Computed values

- Al6 Ru1 Si2 (P31m), neutral vacancy on the Si sublattice (VSi), 27-atom cell, from the pure elements: OFR2 ΔEf 1.36 eV
- Al4 Co1 Ru3, (100) slab, about 8 Å thick ({110} on the underlying cubic axes), with Ni for the outermost Al: PBEsol (remark: doubtful) net spin moment 0.01 μ_B/atom
- Ti4CuAl (P4/mmm): PBEsol density of states within about 0.4 eV of the Fermi energy 0.969 states/eV per atom
- ordered Cd0.75Zn0.25S0.75Se0.25 (Cm): SevenNet-l3i5+D3(BJ) (machine-learned potential) (remark: without LO-TO splitting) highest optical phonon frequency at Γ 290 cm-1
- Ag4 Br4 S1 Sr4 Te3 (I4mm): r²SCAN directional harmonic mean hole mass ⟨1/mh*⟩⁻¹ 0.656 m0
- β-MoGe2 (I4/mmm), Ag substituting for Ge, 1 in 18: OFR2 (remark: doubtful: it includes the strain energy of another functional's geometry) substitution energy E_sub 1.80 eV
- ordered PbS0.2Te0.8(010) surface (C2/m), 4.5 Å film: HSEsol+SOC calculated energy gap 1.31 eV
- ordered Sc0.5In0.5N(010) surface (Pmc21), 6.1 Å film: TASK electron affinity χ 2.92 eV
- MgY2Te4 (C2/m), (010) surface, 6.4 Å film: r²SCAN surface energy γ 0.58 J/m²
- Ga7 Ni5 Sc1 (C2): PBEsol (remark: doubtful: the average over energy may be far from the value at the Fermi level itself, and can even change the other way) density of states within about 0.4 eV of the Fermi energy 0.511 states/eV per atom
- Ti2ZnGe3 (Amm2), (110) surface, 7.7 Å film: LDA density of states within about 0.2 eV of the Fermi energy 0.590 states/eV per atom
- Cd2 Ge1 Se4 (I-42m): HISS calculated energy gap 2.68 eV
- In3As2Sb (P-3m1), neutral In-on-As antisite, 24-atom cell: HSE06 density of states within about 0.4 eV of the Fermi energy 0.393 states/eV per atom
- Hf1 Te2 (P-3m1), substitutional Ta on the Hf site (TaHf), under -2.4% of biaxial strain in the (0001) plane, 25% Ta: rev-vdW-DF2 density of states within about 0.4 eV of the Fermi energy 0.394 states/eV per atom
- Cu1 Pt2(001) surface (Cmcm), 9.7 Å film: HSE06 work function 5.41 eV
- Ti2NbAl9 (I4/mmm): PBEsol (remark: doubtful: it relaxed to a cell whose proportions differ from the given one's by over 8%) density of states within about 0.4 eV of the Fermi energy 0.358 states/eV per atom
- Ti2Rh (I4/mmm), (001) surface, 14.5 Å film: PET-OMat-S (machine-learned potential) surface energy γ 2.34 J/m²
- β-BeO, substitutional Au on the Be site (AuBe), 1 in 32: r²SCAN cell spin magnetic moment 1 Bohr magnetons, maximum local spin moment 0.452 Bohr magnetons
- ordered AlP0.25As0.25Sb0.5 (Amm2): r²SCAN electron effective mass 0.22 m0
- ordered BaInAs0.5P0.5 (Pmn21): HSE06 density of states within about 0.4 eV of the Fermi energy 0.136 states/eV per atom
- Br1 F2 K3(100) surface (Immm), 4.3 Å film: HSEsol electron affinity χ 0.91 eV
- SrMgGe3 (Cmcm): r²SCAN a 4.332 Å, lattice constant b 27.16 Å, lattice parameter c 3.997 Å, ρ 4.658 g/cm³, average nearest-neighbour interatomic distance 2.709 Å, smallest interatomic separation 2.453 Å
- BaIrRhP2 (I-4m2), (100) surface, 7.8 Å film: r²SCAN (remark: doubtful: the cells may differ in a second way, such as a distortion that only some of them made, so their differences needn't come from the stated change) surface energy γ 0.94 J/m²
- Al1 Pd1 Zr2 (P4/mmm): HSE06 calculated energy gap 0.00 eV